{"formula": "amorphous SiO2 with 4.1 OH per nm²", "case": "etch step (*O)2SiF2 + HF(g) + HF(g) → (*O)SiF3 + *OH + HF(g) (HF breaking the Si-O back bond, with a second HF as the proton's relay; once the site has reacted with 1 HF), at a site where one Si atom starts bonded to F at 1.57, F at 1.57, O at 1.61, O at 1.61 Å, 1.45 nm² cell", "xc": "r2SCAN+rVV10", "remark": "one patch of a glass that a learned potential made; one site of one small amorphous model; the surface is metastable, as it has a lower form", "transition-state Bader charge of the reacting Si atom [e]": 3.38, "transition-state Bader charge of the reacting O atom [e]": -1.58}